| Crystal | Symmetry | System | Theory | Thermopower at 900 K for a doping level of 1e+18 cm⁻³ [uV/K] | Thermopower at 900 K for a doping level of 1e+19 cm⁻³ [uV/K] | Thermopower at 900 K for a doping level of 1e+20 cm⁻³ [uV/K] | Thermopower at 900 K for a doping level of 1e+21 cm⁻³ [uV/K] |
|---|---|---|---|---|---|---|---|
| CuBSeS | Cc | electron carriers | HSE06 with spin–orbit coupling | -547 | -352 | -185 | -94 |
| Zn₃WN₄ | Pmn2₁ | p-type conduction | r²SCAN with spin–orbit coupling | 748 | 551 | 356 | 182 |
| BaSn₂O₃ | C2/c | electron carriers | r²SCAN with spin–orbit coupling | -671 | -476 | -278 | -87 |
| MgGeSe₂ | P-3m1 | p-type conduction | HSE06 with spin–orbit coupling | 690 | 493 | 295 | 111 |